TiGa2 [Cmmm] (-1.2% uniaxial strain along [010]) was studied in r2SCAN, where its longest Ti bond length in the first coordination shell equals 3.033 Å and its ⟨ε⊥⟩ equals 0.297 %.
Within LDA, Ag₂CdGeSeTe₃ [No. 39] (Cm order with 42% unlike pairs) (remark: doubtful: it includes the strain energy of another functional's geometry) is found to have a relative energy vs. the Cm ordering with 50% heteroatomic pairs of 1.280 meV per atom.
AgAu₃Pb [No. 15] was studied in BEEF-vdW (remark: doubtful: it relaxed to a cell whose proportions differ from the given one's by over 8%), where its N(E) within ~0.2 eV of EF equals 0.279 states/eV per atom.
Sc₂Co₉Ga [No. 123] was studied in LDA (remark: doubtful), where its formation energy per atom equals -0.11 eV per atom.
Within HISS, C₂As₂F₁₂N₂Te₄ [No. 14] (at 3 GPa) (remark: doubtful) is found to have an effective mass of electrons of 1.52 m_0.
MnPdPtO₆ [No. 163] was studied in revPBE0, where its net magnetization equals 0.33 Bohr magnetons per atom.
Within mBJ, silicon carbide [No. 156] (+2% uniaxial strain along [1-100], other dimensions held) is found to have a strong optical absorption onset E_onset at 10 μm⁻¹ of 5.545 eV, a reflectivity at 589 nm of 18.78 %, a 589 nm refractive index of 2.530, an absorption index k at 589 nm of 0.000, a 193 nm refractive index of 3.920 and an absorption index k at 193 nm of 0.772. Experimentally, unstrained SiC (moissanite, P63mc) has a refractive index of 2.69 (single crystal).
Within MACE-MPA-0 (machine-learned potential), HfPdNiGa [No. 216] is found to have a volume of 15.4 Å3/atom.
Within OFR2, CrNb₂AlC₃ [No. 160] (on the lattice of TiNb2AlC3) is found to have a net magnetization of 0.15 Bohr magnetons per atom.
Within PBEsol, FeCo₂Ga₃ [No. 123] (+2% biaxial strain in the (001) plane) is found to have a lattice strain perpendicular to the (001) planes of -1.915 %.
CrZn₃ [No. 139] was studied in r2SCAN, where its volume equals 14.2 Å3/atom.
C₂₆H₃₄N₄ [No. 2] was studied in rVV10, where its hole effective mass mh* harmonically averaged over directions equals 1.787 m_0.
Sc₄HfNi₅ [No. 123] was studied in MACE-MPA-0 (machine-learned potential), where its formation energy per atom equals -0.49 eV per atom.
MnFe₂Si [No. 131] was studied in r2SCAN, where its formation energy per atom equals -0.07 eV per atom.
Within PET-OMat-S (machine-learned potential), Ta₁₂CoRh₃ [No. 202] is found to have a longitudinal sound velocity vl (polycrystalline) of 4.515 km/s, a transverse elastic wave velocity in the polycrystal of 2.312 km/s and a Debye temperature (elastic) of 299.7 K.
Within r2SCAN, PbN₃I [No. 11] is found to have a median optical transition energy of 4.919 eV.